[DFT (PBE)] HfGeSi2O8 (Cmm2): cell volume per atom = 9.6 Å3/atom
[SevenNet-0 (machine-learned potential)] Ni3SO6 (R3) (remark: not the ground state): lowest ω_opt(Γ) (< 0 if imaginary) = 151.5 cm-1